HSE06 predicts that Cd_Y (next to 1 Sn and 5 Te) in Y4SnTe4 (space group C2/m) (12.5% Cd doping) has an average DOS within approximately ±0.4 eV of the Fermi level of 0.161 states/eV per atom. PBEsol predicts that Li substituting for Mo in A15 Mo3Al (space group Pm-3n) (1 in 24) has an average DOS within approximately ±0.4 eV of the Fermi level of 0.516 states/eV per atom.